DFT results

RPBE//rev-vdW-DF2 run on the reaction Si2Cl6* → SiCl2SiCl3* + Cl* on Ni/Si-terminated NiSi(111) precovered with 1.9 Me-amd per nm², 1.54 nm² cell, Me-amd: N,N'-dimethylacetamidinate (remark: the search may have missed a lower arrangement of the layer) finished: energy of the transition state relative to the gas-phase reactant = 1.49 eV
RPBE//rev-vdW-DF2 run on the reaction (CH3)3CNH2* → CH3C(CH2)(CH3)NH2* + H* on Ru(0001) precovered with 2.9 tmm per nm², 1.02 nm² cell, tmm: trimethylenemethane finished: energy of the transition state relative to the gas-phase reactant = 2.93 eV
RPBE//rev-vdW-DF2 run on dissociation of adsorbed CH3OH into adsorbed CH3O and H on the Ir(211) surface precovered with 1.6 MeCp ligands per nm², slab cell with a surface area of 1.82 nm² (remark: any barrier to entering the layer is left out) finished: energy of the transition state relative to the gas-phase reactant = 0.38 eV
rev-vdW-DF2 run on SiH2I2* → SiHI2* + H* on Cl-precovered, Si-terminated NbSi2(10-12) (9.1 Cl/nm²), slab cell with a surface area of 1.53 nm² (remark: this method missed its lab check on clean surfaces' barriers; the layer has a lower arrangement that the search missed; the surface itself rearranges; counts from the reactant's rearranged layer; the top may be too high, as its layer is in a higher form than the reactant's; the search may have missed a lower arrangement of the layer; may include a further rebuilding of the surface) finished: energy of the transition state relative to the gas-phase reactant = 1.48 eV
RPBE//rev-vdW-DF2 run on reaction Cu(P(CH3)3)(Cp)* → Cu(cyclo[CCHCHCHCH])(P(CH3)3)* + H* on Al-terminated θ-CuAl2(001) precovered with 2.7 CH3CH(CH2)CH3 per nm², slab cell with a surface area of 1.83 nm² (remark: the barrier may be far too high, as the path may not begin at the reactant's lowest pose; the surface itself rearranges; the search may have missed a lower arrangement of the layer) finished: energy of the transition state relative to the gas-phase reactant = 1.44 eV, energy of the transition state less that on the clean surface, both relative to the gas = 0.92 eV
optB88-vdW//rev-vdW-DF2 run on reaction Ni(iPr-amd)2* → Ni(CH3CH(CH3)NC(CH3)NC(CH3)CH3)(iPr-amd)* + H* on Al/Ni-terminated NiAl(110) precovered with 8.5 H per nm², 1.64 nm² cell, iPr-amd: N,N'-diisopropylacetamidinate (remark: the same calculation in rev-vdW-DF2 missed its lab check on clean surfaces' barriers; the barrier may be far too high, as the path may not begin at the reactant's lowest pose; the surface itself rearranges; any barrier to entering the layer is left out) finished: energy of the transition state relative to the gas-phase reactant = -1.12 eV
rev-vdW-DF2 run on reaction Ni(CH2CHCH2)2* → Ni(CH2CHCH2)* + CH2CHCH2* on Ni-terminated δ-Ni2Si(100) (axes b < a < c) precovered with 2.9 N(CH3)2 per nm², slab cell with a surface area of 1.05 nm² (remark: this method missed its lab check on clean surfaces' barriers; the layer rearranges into a higher form than its reference, and a lower one may exist; DFT didn't follow the whole path) finished: energy of the transition state relative to the gas-phase reactant = -1.16 eV
r2SCAN+rVV10//rev-vdW-DF2 run on the reaction Mo(C6H6)2* → Mo(C6H6)* + C6H6* on Mo(321) precovered with 6.6 CO per nm², 1.67 nm² cell (remark: the same calculation in rev-vdW-DF2 missed its lab check on clean surfaces' barriers; the saddle has no imaginary mode on a rigid slab; a lower path may have been missed) finished: energy of the transition state relative to the gas-phase reactant = -3.22 eV
r2SCAN+rVV10//rev-vdW-DF2 run on Si2H6* → SiH3SiH2* + H* on I-precovered, Si-terminated TaSi2(10-12) (6.5 I/nm²), slab cell with a surface area of 1.53 nm² (remark: the same calculation in rev-vdW-DF2 missed its lab check on clean surfaces' barriers; the surface itself rearranges; the layer rearranges into a higher form than its reference, and a lower one may exist; the search may have missed a lower arrangement of the layer; any barrier to entering the layer is left out) finished: energy of the transition state relative to the gas-phase reactant = 0.91 eV
RPBE//rev-vdW-DF2 run on reaction Rh(EtCp)(cod)* → Rh(cod)* + (EtCp)* on Rh(211) precovered with 7.9 NH per nm², 1.78 nm² cell, cod: 1,5-cyclooctadiene (remark: any barrier to entering the layer is left out; only an estimate, as no saddle converged) finished: energy of the transition state relative to the gas-phase reactant = 3.27 eV
RPBE//rev-vdW-DF2 run on the reaction Si2Cl6* → SiCl2SiCl3* + Cl* on Si-terminated C54-TiSi2(111) precovered with 3.7 CH3CH(CH3)O per nm², 1.36 nm² cell (remark: the surface itself rearranges; the barrier may be too low, as DFT didn't follow the whole path) finished: energy of the transition state relative to the gas-phase reactant = 1.44 eV
optB88-vdW//rev-vdW-DF2 run on reaction Al(CH3)2Cl* → Al(CH3)2* + Cl* on Al-terminated RuAl(100) precovered with 1.9 PF3 per nm², slab cell with a surface area of 1.07 nm² (remark: the same calculation in rev-vdW-DF2 missed its lab check on clean surfaces' barriers) finished: energy of the transition state relative to the gas-phase reactant = -1.58 eV, energy of the transition state less that on the clean surface, both relative to the gas = -0.31 eV
rev-vdW-DF2 run on reaction SiH3N(CH3)2* → SiH2N(CH3)2* + H* on Si-terminated CoSi2(111) precovered with 3.6 CO per nm², slab cell with a surface area of 1.12 nm² (remark: this method missed its lab check on clean surfaces' barriers; any barrier to entering the layer is left out) finished: energy of the transition state relative to the gas-phase reactant = -0.39 eV
RPBE//rev-vdW-DF2 run on the reaction Si2Cl6* → SiCl2SiCl3* + Cl* on Si-terminated Mo3Si(110) precovered with 14.8 F per nm², 1.35 nm² cell (remark: the layer has a lower arrangement that the search missed; the surface itself rearranges; counts from the reactant's rearranged layer; the top may be too high, as its layer is in a higher form than the reactant's; may include a further rebuilding of the surface; a lower path may have been missed) finished: energy of the transition state relative to the gas-phase reactant = 4.33 eV
RPBE//rev-vdW-DF2 run on reaction Pt(MeCp)(CH3)3* → Pt(MeCp)(CH3)2* + CH3* on Pt(111) (remark: only an estimate, as no saddle converged) finished: energy of the transition state relative to the gas-phase reactant = 0.58 eV
optB88-vdW//rev-vdW-DF2 run on PtCl2(CO)2(ads) → PtCl(CO)2(ads) + Cl(ads) on Si-terminated PtSi(011), axes b < a < c, at an Pt precoverage of 17.7 nm⁻², slab cell with a surface area of 1.58 nm² (remark: the same calculation in rev-vdW-DF2 missed its lab check on clean surfaces' barriers; the surface itself rearranges) finished: energy of the transition state relative to the gas-phase reactant = -2.55 eV
optB88-vdW//rev-vdW-DF2 run on the reaction SiHCl3* → SiCl3* + H* on Si-terminated tetragonal MoSi2(112) precovered with 5.6 I per nm², 1.24 nm² cell (remark: the same calculation in rev-vdW-DF2 missed its lab check on clean surfaces' barriers; the barrier may be too high, as the path starts above the reactants' lowest state; the surface itself rearranges; the layer rearranges into a higher form than its reference, and a lower one may exist; the search may have missed a lower arrangement of the layer) finished: energy of the transition state relative to the gas-phase reactant = 1.80 eV, energy of the transition state less that on the clean surface, both relative to the gas = 1.75 eV
rev-vdW-DF2 run on reaction Ti(CH3)Cl3* → TiCl3* + CH3* on Al-terminated γ-TiAl(110) precovered with 3.7 CH3CH(CH2)CH3 per nm², slab cell with a surface area of 1.37 nm² (remark: this method missed its lab check on clean surfaces' barriers; the saddle has no imaginary mode on a rigid slab; the layer rearranges into a higher form than its reference, and a lower one may exist; may include a further rebuilding of the surface; any barrier to entering the layer is left out) finished: energy of the transition state relative to the gas-phase reactant = 0.24 eV
r2SCAN+rVV10//rev-vdW-DF2 run on dissociation of adsorbed AlI3 into adsorbed AlI2 and I on Al/Sc-terminated Al3Sc(111) with 8.6 preadsorbed Cl atoms per nm², slab cell with a surface area of 1.16 nm² (remark: the same calculation in rev-vdW-DF2 missed its lab check on clean surfaces' barriers; the saddle has no imaginary mode on a rigid slab; any barrier to entering the layer is left out) finished: energy of the transition state relative to the gas-phase reactant = 0.23 eV
optB88-vdW//rev-vdW-DF2 run on HI* dissociation step to H* + I* on CoAl(110), Al/Co termination, 3.3 I per nm² precoverage, slab cell with a surface area of 0.91 nm² (remark: the same calculation in rev-vdW-DF2 missed its lab check on clean surfaces' barriers; any barrier to entering the layer is left out; the saddle is mainly another motion than the bond's breaking) finished: energy of the transition state relative to the gas-phase reactant = -0.76 eV
RPBE//rev-vdW-DF2 run on decomposition of Al(CH3)2Cl* to Al(CH3)Cl* + CH3* on CH3-covered Al/Rh-terminated RhAl(110) at 7.9 CH3/nm², slab cell with a surface area of 1.01 nm² finished: energy of the transition state relative to the gas-phase reactant = 3.94 eV
RPBE//rev-vdW-DF2 run on reaction Ni(CH2CHCH2)(Cp)* → Ni(CH2CHCH)(Cp)* + H* on Si-terminated NiSi2(111) precovered with 5.2 CH2CHCH2 per nm², slab cell with a surface area of 1.15 nm² (remark: the layer has a lower arrangement that the search missed; the surface itself rearranges; counts from the reactant's rearranged layer; the top may be too high, as its layer is in a higher form than the reactant's; the search may have missed a lower arrangement of the layer) finished: energy of the transition state relative to the gas-phase reactant = 3.36 eV
r2SCAN+rVV10//rev-vdW-DF2 run on Si3H8* → SiH3SiH2SiH2* + H* step on a CoSi(100) slab with Co/Si termination and 3.2 Me-amd per nm² already adsorbed, 1.56 nm² cell, Me-amd: N,N'-dimethylacetamidinate (remark: the same calculation in rev-vdW-DF2 missed its lab check on clean surfaces' barriers; the layer has a lower arrangement that the search missed; the slab's lower magnetic state isn't used) finished: energy of the transition state relative to the gas-phase reactant = -0.55 eV